Computed values

Ziman's formula (on r²SCAN's electron-phonon coupling, with PBEsol's spin-orbit correction) gives Sn4SbTe7 [P-3m1] a rise of the phonon-limited resistivity with temperature at 300 K in r2SCAN, with any correction for spin-orbit coupling of 0.340 % per K.
r²SCAN with spin-orbit coupling predicts that LiTaO2 [P63/mmc] has a spin splitting at the valence edge in r2SCAN of 0.000 meV, a linear coefficient of the valence edge's spin splitting in r2SCAN of 0.00 eV Å, a share of Rashba's pattern in the valence edge's spins in r2SCAN of 0.00 %, a spin splitting at the conduction edge in r2SCAN of 0.000 meV and a linear coefficient of the conduction edge's spin splitting in r2SCAN of 0.00 eV Å.
Boltzmann equation in r²SCAN, with O's mass set to 8 predicts that cubic cadmium peroxide [Pa-3] (temperature: 300, mass of: O, mass: 8.0) has a share of the lattice thermal conductivity that is tunnelling between modes at 300 K by the Boltzmann equation in r2SCAN, with one element's mass changed of 2.62 %, a share of the heat-carrying phonons' scattering that is by four-phonon collisions at 300 K by the Boltzmann equation in r2SCAN, with one element's mass changed of 7.4 %, a free path beyond which half of the heat is carried at 300 K by the Boltzmann equation in r2SCAN, with one element's mass changed of 87.4 nm, a lattice thermal conductivity along a at 300 K by the Boltzmann equation in r2SCAN, with one element's mass changed of 12.95 W/(m K), a lattice thermal conductivity along b at 300 K by the Boltzmann equation in r2SCAN, with one element's mass changed of 12.95 W/(m K) and a lattice thermal conductivity along c at 300 K by the Boltzmann equation in r2SCAN, with one element's mass changed of 12.95 W/(m K).
r²SCAN's bands fitted to HSE06's (with spin-orbit coupling) gives ordered AgGaTe0.5Se1.5 [C2] a band gap of the bands used, in HSE06 with spin-orbit coupling of 1.29 eV.
HSE06+D3 gives SbSeBr (antimony selenobromide) [Pnma] a volume of 27.1 Å³/atom.
hybrid DFT (HSE06) predicts that CaFeOSe [Pnma] (remark: without scattering by spins) has a lattice thermal conductivity along a at 300 K by the Boltzmann equation in HSE06 of 6.03 W/(m K), a lattice thermal conductivity along b at 300 K by the Boltzmann equation in HSE06 of 6.12 W/(m K), a lattice thermal conductivity along c at 300 K by the Boltzmann equation in HSE06 of 4.42 W/(m K), a mean lattice thermal conductivity with one isotope of each element at 300 K by the Boltzmann equation in HSE06 of 5.59 W/(m K) and a lattice thermal conductivity in its best direction at 300 K by the Boltzmann equation in HSE06 of 6.12 W/(m K).
G0W0@r²SCAN predicts that Ni3Pd4 [C2/m] has a lifetime of electrons at 2 eV by G0W0 of 3.9 fs, an inelastic mean free path of electrons at 2 eV by G0W0 of 4.8 nm, an inelastic mean free path of electrons at 5 eV by G0W0 of 2.1 nm, a lifetime of holes at 2 eV by G0W0 of 1.7 fs and an inelastic mean free path of holes at 2 eV by G0W0 of 0.4 nm.
DFT (r2SCAN) predicts that α-strontium metatantalate has a free path beyond which half of the heat is carried at 300 K by the Boltzmann equation in r2SCAN of 17.9 nm and a share of the heat-carrying phonons' scattering that is by four-phonon collisions at 300 K by the Boltzmann equation in r2SCAN of 5.5 %.
an optimally tuned hybrid with spin-orbit coupling gives Ga2TeS2 [I41md] a calculated band gap of 3.53 eV.
r²SCAN, harmonic predicts that C15 CaNi2 [Fd-3m] has a lowest optical phonon at Γ (negative if imaginary) by r2SCAN of 144 cm⁻¹, a highest phonon at Γ without the LO shift by r2SCAN of 236 cm⁻¹, a lowest phonon among the waves that double the cell (negative if imaginary) by r2SCAN of 99 cm⁻¹, a most imaginary phonon (negative, or 0 if there is none) by r2SCAN of 0 cm⁻¹, a top of the phonon spectrum by r2SCAN of 259 cm⁻¹ and a mean phonon frequency by r2SCAN of 171 cm⁻¹.
DFT (r2SCAN) predicts that YTiN2 [R-3m] has a volume of 11.7 Å³/atom.
DFT (r2SCAN) gives ScNiSn [P-62m] a density of 7.02 g/cm³, an energy above competing phases of -2 meV/atom, a cohesive energy of 4.60 eV/atom and a states at Fermi level of 0.29 per eV per atom.
HSE06, on the structure from r²SCAN+rVV10, of the electrons alone, at long wavelengths gives CdGe2O5 [P-1] a birefringence in HSE06 of 0.055 and a refractive index in HSE06 of 1.922.
hybrid DFT (HSE06) predicts that Tm5Pt2Te2 [Cmce] has a formation energy of -1.35 eV/atom.
linear response in PBEsol predicts that Sn4As3 [R-3m] has an electron-phonon coupling λ of 0.44.
DFT (r2SCAN) gives Co2Si3 [P-4c2] a calculated band gap of 0.00 eV.
DFT (r2SCAN) gives the (103) facet of Li2LaNb2O7 [I4/mmm] a work function of 3.08 eV.
DFT (r2SCAN) predicts that Pb2TeO5 [C2/c] has an electronic permittivity by r2SCAN of 5.32.
DFT (r2SCAN) predicts that the (310) facet of ordered Hf0.8Ti0.2C [I4/m] has a surface energy of 1.83 J/m2.
r²SCAN+U predicts that CuSnF6 [P-1] has a shear modulus of 23 GPa and a Young's modulus of 54 GPa.
DFT (r2SCAN) predicts that Nb2Te4O13 [Pc] has a net magnetic moment of 0.00 μB/atom.
DFT (r2SCAN) gives Sr4GaSi3 [Pmm2] a density of 3.66 g/cm³, an energy above competing phases of 3 meV/atom, a cohesive energy of 3.55 eV/atom and a states at Fermi level of 0.24 per eV per atom.
DFT (r2SCAN) predicts that the (01-11) surface of Sr9Pb3N2 [P-3m1] has a work function of 2.65 eV.
derived from AMSET without the carriers' screening of phonons (r²SCAN's bands fitted to HSE06's, with spin-orbit coupling), and from the phonons' Boltzmann equation (r²SCAN+rVV10) gives ZnAs [Pbca] a peak figure of merit with electrons at 600 K for the lattice scaled from 300 K of 1.056.